Computed values

Within PBEsol, tetragonal Ge (germanium) (space group I4/mmm) (initial symmetry I4/mmm) is found to have a density of states within about 0.4 eV of the Fermi level of 0.447 states/eV per atom and an energy relative to the diamond structure of 249.5 meV/atom.
Within PBE, rhombohedral Ni₂CoRuSi₈ (space group R3m) (+1.5% shear, axes [1-100] and [0001]) is found to have a density of states within about 0.4 eV of the Fermi level of 0.279 states/eV per atom.
Within PBE, Mg2Cu (space group P6222) is found to have a density of states within about 0.4 eV of the Fermi level of 0.296 states/eV per atom.
Within TPSS, V2STe2 (space group P-6m2) (spins ferromagnetic) is found to have a density of states within about 0.4 eV of the Fermi level of 0.569 states/eV per atom, a spin polarisation near the Fermi level of -22.49 % and a largest spin moment on one atom of 1.110 μB.
Within PBE, orthorhombic TaTiO₄ (space group Cmc2₁) is found to have a density of states within about 0.4 eV of the Fermi level of 0.307 states/eV per atom, a spin polarisation near the Fermi level of 76.83 % and a largest spin moment on one atom of 0.841 μB.
orthorhombic MoHfV₂Se₈ (space group Cmmm) was studied in PBEsol, where its density of states within about 0.4 eV of the Fermi level equals 0.710 states/eV per atom, its spin polarisation near the Fermi level equals 20.76 % and its largest spin moment on one atom equals 1.092 μB.
trigonal MoSiC₂ (space group P3m1) (biaxially strained by +1.5% in the (11-20) plane) was studied in PBEsol, where its density of states within about 0.4 eV of the Fermi level equals 0.448 states/eV per atom, its energy relative to the unstrained cell equals 6.152 meV/atom and its mean in-plane stress, positive in tension equals 6.257 GPa.
Within PBEsol, hexagonal Ru₂Ta₄C₃N₃ (space group P-62m) (in the unit cell of Ta₄Nb₂C₃N₃) (remark: doubtful) is found to have a density of states within about 0.4 eV of the Fermi level of 0.562 states/eV per atom.
Within PBEsol, monoclinic Zr₃Hf₃SiC₂N₃ (space group Cm) (biaxially strained by +0.8% in the (001) plane) is found to have a density of states within about 0.4 eV of the Fermi level of 0.281 states/eV per atom, an energy relative to the unstrained cell of 2.049 meV/atom and a mean in-plane stress, positive in tension of 3.256 GPa.
WMoN2 (space group Pnnm) was studied in PBE (remark: doubtful: the cells may differ in a second way, such as a distortion that only some of them made, so their differences needn't come from the stated change), where its density of states within about 0.4 eV of the Fermi level equals 0.453 states/eV per atom and its energy relative to the Cm order equals 10.54 meV/atom.
tetragonal ScNaN₂I₂ (space group P4/mbm) was studied in TPSS, where its density of states within about 0.4 eV of the Fermi level equals 0.359 states/eV per atom.
orthorhombic FeV (space group Cmmm) (in the unit cell of MoFe) was studied in PBEsol, where its density of states within about 0.4 eV of the Fermi level equals 1.073 states/eV per atom and its largest spin moment on one atom equals 1.907 μB. When unstrained FeV (CsCl type, ordered, Pm-3m) is measured, the ordered moment is 1.14 μB (for Fe, approximate, derived from sublattice moments of 80% ordered sample).
Within LAK, monoclinic ordered PtGe₀.₁₂₅Si₀.₈₇₅ (space group Cm) ((010) biaxial strain, ε∥ = +1%, ε⊥ = 0) is found to have a density of states within about 0.4 eV of the Fermi level of 0.249 states/eV per atom.
rhombohedral Nb₅ZrN₆ (space group R32) ((10-10) biaxial strain, ε∥ = +4.5%, ε⊥ = 0) was studied in r2SCAN (remark: doubtful: the average over energy may be far from the value at the Fermi level itself, and can even change the other way), where its density of states within about 0.4 eV of the Fermi level equals 0.295 states/eV per atom.
orthorhombic PdPtCoMn (space group Pmm2) was studied in PBE, where its density of states within about 0.4 eV of the Fermi level equals 1.043 states/eV per atom and its largest spin moment on one atom equals 3.618 μB.
monoclinic ZnFeO₂ (space group C2/m) was studied in LDA (remark: not the ground state; doubtful), where its density of states within about 0.4 eV of the Fermi level equals 0.638 states/eV per atom.
trigonal CrNb₃Ti₂N₆ (space group P3m1) (under uniaxial strain of +2% in the [11-20] direction) was studied in PBE, where its density of states within about 0.4 eV of the Fermi level equals 0.431 states/eV per atom, its spin polarisation near the Fermi level equals -2.54 % and its largest spin moment on one atom equals 2.114 μB.
Within PBE+D3(BJ), trigonal WTaS₄ (space group P-3m1) (biaxially strained by +1.2% in the (0001) plane) (remark: doubtful) is found to have a density of states within about 0.4 eV of the Fermi level of 0.321 states/eV per atom.
Within PBEsol, orthorhombic Al₈CuRh₂Ti (space group Cmmm) (under uniaxial strain of +3% in the [001] direction) is found to have a density of states within about 0.4 eV of the Fermi level of 0.391 states/eV per atom.
Within PBE, HfZr2NbO8 (space group P-4m2) (remark: doubtful) is found to have a density of states within about 0.4 eV of the Fermi level of 0.252 states/eV per atom.
Within r2SCAN, monoclinic AlGaTl₄Sb₆ (space group Pm) (in the unit cell of In₄GaAlSb₆) (remark: doubtful) is found to have a density of states within about 0.4 eV of the Fermi level of 0.065 states/eV per atom.
Within PW91, TiWTaC3 (space group C2/c) is found to have a density of states within about 0.4 eV of the Fermi level of 0.358 states/eV per atom.
monoclinic Mn₂CuAgAs₂ (space group Pm) (under uniaxial strain of +0.75% in the [100] direction) was studied in LDA, where its density of states within about 0.4 eV of the Fermi level equals 0.429 states/eV per atom and its largest spin moment on one atom equals 3.776 μB.
trigonal Sn₆In₃CuAu₂ (space group P3m1) ((0001) biaxial strain, ε∥ = +1.6%, ε⊥ = 0) was studied in PBEsol, where its density of states within about 0.4 eV of the Fermi level equals 0.459 states/eV per atom and its mean in-plane stress, positive in tension equals 1.942 GPa.